When trifluoroacetylacetone (enol) adsorbed on amorphous HfO2 with 6.7 OH per nm² (coverage 0.84 per nm², reacted: split into C5H4O2F3 (on Hf) and H (on O), 1 O-H bond opened) is calculated with rev-vdW-DF2//r²SCAN+rVV10 (remark: not checked against measurements; one small patch, and a learned potential made the glass; other products may be lower), the energy of reactive adsorption from the gas phase, negative for exothermic adsorption is -1.68 eV.
We ran HSE06-D3//r²SCAN+rVV10 on OH(ads) on a-SiO2, Si-CH3 site density 4.1 /nm² (coverage 0.69 per nm², reacted: its O on 1 Si, CH3 came loose from the slab, and in the surface 1 Si-C bond opened) (remark: not checked against measurements; one small patch, and a learned potential made the glass; other products may be lower) and found that its energy of reactive adsorption from the gas phase, negative for exothermic adsorption is -2.35 eV.
When HfCp2Me2 adsorbed on bare Mo(110) (coverage 0.89 per nm², reacted: split into HfC11H13 (on Mo) and CH3 (on Mo), 1 Hf-C and 1 C-H bonds opened and 1 Hf-H bond formed) is calculated with rev-vdW-DF2 (remark: the same calculation in r2SCAN+rVV10 missed its lab check; other products may be lower), the energy of reactive adsorption from the gas phase, negative for exothermic adsorption is -3.34 eV.
When MoOCl4 adsorbed on the clean, buckled-dimer Si(100)-p(2×2) surface (coverage 0.85 per nm², reacted: split into MoOCl2 (on Si) and 2 × Cl (on Si), 2 Mo-Cl bonds opened) is calculated with RPBE-D3//r²SCAN+rVV10 (remark: the same calculation in r2SCAN+rVV10 missed its lab check; other products may be lower), the energy of reactive adsorption from the gas phase, negative for exothermic adsorption is -4.64 eV.
When SiH2Cl2 adsorbed on bare RuAl(110) (coverage 1.00 per nm², reacted: split into SiCl (on Ru), 2 × H (on Ru) and Cl (on Al and Ru), 2 Si-H and 1 Si-Cl bonds opened) is calculated with r²SCAN+rVV10 (remark: this method missed its lab check; other products may be lower), the energy of reactive adsorption from the gas phase, negative for exothermic adsorption is -4.50 eV.
When Hf(MeCp)2Me(OMe) adsorbed on bare Ru(0001) (coverage 0.63 per nm², reacted: split into HfC13H17O (on Ru) and CH3 (on Ru), 1 Hf-C bond opened) is calculated with rev-vdW-DF2 (remark: the same calculation in r2SCAN+rVV10 missed its lab check; other products may be lower), the energy of reactive adsorption from the gas phase, negative for exothermic adsorption is -2.33 eV.
We ran rev-vdW-DF2 on SiMe3(NHSiMe3) adsorbed on bare Rh(111) (coverage 1.01 per nm², reacted: split into Si2C4H13N (on Rh) and 2 × CH3 (on Rh), 2 Si-C bonds opened) (remark: the same calculation in r2SCAN+rVV10 missed its lab check; other products may be lower) and found that its energy of reactive adsorption from the gas phase, negative for exothermic adsorption is -1.53 eV.
When (3-dimethylaminopropyl)dimethylindium adsorbed on bare β-Ga2O3(010) (coverage 0.73 per nm², reacted: split into InC6H15N (on Ga and O) and CH3 (on Ga), 1 In-C bond opened) is calculated with HSE06-D3//r²SCAN+rVV10 (remark: not checked against measurements; the surface is metastable, as it has a lower form; other products may be lower), the energy of reactive adsorption from the gas phase, negative for exothermic adsorption is -3.64 eV.
We ran HSE06-D3//r²SCAN+rVV10 on CH2 on fluorinated alpha-Al2O3(0001) with 15.3 bridge-bonded F per nm² (coverage 0.73 per nm², reacted: CH2F (with F from the surface, on Al)) (remark: not checked against measurements; other products may be lower) and found that its energy of reactive adsorption from the gas phase, negative for exothermic adsorption is -0.64 eV.
We ran RPBE-D3//r²SCAN+rVV10 on EtSH adsorbed on hydroxylated wurtzite ZnO(10-10), with 3.0 terminal OH, 3.0 bridging OH and 3.0 H2O per nm² (coverage 0.75 per nm², reacted: split into C2H5S (on Zn) and OH2 (with OH from the surface, unbound), 1 S-H bond opened) (remark: not checked against measurements; other products may be lower) and found that its energy of reactive adsorption from the gas phase, negative for exothermic adsorption is -0.88 eV.
We ran r²SCAN+rVV10 on MeSO3H adsorbed on W(110), with half a layer of O in threefold hollows (2×1) (coverage 0.88 per nm², reacted: split into CH4SO2 (on W) and O (on W), 1 S-O bond opened) (remark: not checked against measurements; other products may be lower) and found that its energy of reactive adsorption from the gas phase, negative for exothermic adsorption is -2.99 eV.
We ran rev-vdW-DF2 on SiH3Cl/CoSi2(111), clean surface, Si-Co-Si trilayer termination (coverage 0.91 per nm², reacted: split into SiH3 (on Co and Si) and Cl (on Co and Si), 1 Si-Cl bond opened) (remark: not checked against measurements; other products may be lower) and found that its energy of reactive adsorption from the gas phase, negative for exothermic adsorption is -1.13 eV.
We ran RPBE-D3//r²SCAN+rVV10 on HBr adsorbed on bare GaAs(110) (coverage 0.74 per nm², reacted: split into Br (on Ga) and H (on As), 1 Br-H bond opened) (remark: the same calculation in r2SCAN+rVV10 missed its lab check; other products may be lower) and found that its energy of reactive adsorption from the gas phase, negative for exothermic adsorption is -1.09 eV.
We ran rev-vdW-DF2//r²SCAN+rVV10 on GaEt3 adsorbed on bare Ge(100), with buckled dimers (p(2×2)) (coverage 0.78 per nm², reacted: split into GaC4H10 (on Ge) and C2H5 (on Ge), 1 Ga-C bond opened) (remark: the same calculation in r2SCAN+rVV10 missed its lab check; other products may be lower) and found that its energy of reactive adsorption from the gas phase, negative for exothermic adsorption is -2.05 eV.
When octafluorocyclobutane adsorbed on bare TiN(100) (coverage 0.86 per nm², reacted: split into C4F6 (on Ti) and 2 × F (on Ti), 2 C-F bonds opened) is calculated with rev-vdW-DF2 (remark: the same calculation in r2SCAN+rVV10 missed its lab check; other products may be lower), the energy of reactive adsorption from the gas phase, negative for exothermic adsorption is -3.88 eV.
When PCl3 adsorbed on the clean Co(0001) surface (coverage 1.19 per nm², reacted: split into P (on Co) and 3 × Cl (on Co), 3 P-Cl bonds opened) is calculated with rev-vdW-DF2 (remark: the same calculation in r2SCAN+rVV10 missed its lab check; other products may be lower), the energy of reactive adsorption from the gas phase, negative for exothermic adsorption is -5.36 eV.
We ran RPBE-D3//r²SCAN+rVV10 on aniline adsorbed on GaN(0001), with OH on three in four of the top Ga atoms and H2O on the rest (coverage 0.95 per nm², reacted: C6H8N (with H from the surface, unbound)) (remark: not checked against measurements; the slab has an unscreened polarization field; the surface is metastable, as it has a lower form; other products may be lower) and found that its energy of reactive adsorption from the gas phase, negative for exothermic adsorption is -0.86 eV.
When EtSH adsorbed on bare amorphous InGaZnO4 (coverage 0.86 per nm², reacted: split into C2H5S (on Zn) and H (on O), 1 S-H bond opened) is calculated with HSE06-D3//r²SCAN+rVV10 (remark: not checked against measurements; one small patch, and a learned potential made the glass; other products may be lower), the energy of reactive adsorption from the gas phase, negative for exothermic adsorption is -2.34 eV.
We ran r²SCAN+rVV10 on trisilylamine adsorbed on hydroxylated rutile SnO2(110), with 4.7 terminal OH and 4.7 bridging OH per nm² (coverage 0.78 per nm², reacted: split into Si3NH7 (on O) and H2 (unbound), 2 Si-H bonds opened and 1 H-H bond formed) (remark: not checked against measurements; electrons probably enter the slab's conduction band, so it's sensitive to the cell and method; depends on the slab's thickness; other products may be lower) and found that its energy of reactive adsorption from the gas phase, negative for exothermic adsorption is -1.71 eV.
When Si2H6/Cl/Si0.5Ge0.5(100)-(2×1) with 1 ML Cl, i.e. one Cl per surface dimer atom (coverage 0.82 per nm², reacted: split into SiH3Cl (with Cl from the surface, unbound) and SiH3 (on Ge), 1 Si-Si bond opened) is calculated with rev-vdW-DF2//r²SCAN+rVV10 (remark: not checked against measurements; one random arrangement of the alloy; other products may be lower), the energy of reactive adsorption from the gas phase, negative for exothermic adsorption is -0.85 eV.
When adsorbed HCl on clean RuO2(110) (coverage 0.85 per nm², reacted: split into Cl (on Ru) and H (on O), 1 Cl-H bond opened) is calculated with r²SCAN+rVV10 (remark: this method missed its lab check; the slab's magnetism is unchecked; the slab's magnetism is probably much exaggerated), the energy of reactive adsorption from the gas phase, negative for exothermic adsorption is -2.20 eV.
We ran rev-vdW-DF2//r²SCAN+rVV10 on HF on clean monoclinic ZrO2(-111) (coverage 0.75 per nm², reacted: split into F (on Zr) and H (on O), 1 F-H bond opened) (remark: not checked against measurements; other products may be lower) and found that its energy of reactive adsorption from the gas phase, negative for exothermic adsorption is -1.84 eV.
When Cl2 adsorbed on a free monolayer of MoS2, with one top S in 16 missing (coverage 0.72 per nm², reacted: split into Cl (unbound) and Cl (on Mo), 1 Cl-Cl bond opened) is calculated with rev-vdW-DF2//r²SCAN+rVV10 (remark: not checked against measurements; other products may be lower), the energy of reactive adsorption from the gas phase, negative for exothermic adsorption is -2.37 eV.
When HCl adsorbed on bare In0.5Ga0.5As(110) (coverage 0.69 per nm², reacted: split into Cl (on In) and H (on As), 1 Cl-H bond opened) is calculated with rev-vdW-DF2//r²SCAN+rVV10 (remark: the same calculation in r2SCAN+rVV10 missed its lab check; the alloy is an ordered stand-in; other products may be lower), the energy of reactive adsorption from the gas phase, negative for exothermic adsorption is -0.98 eV.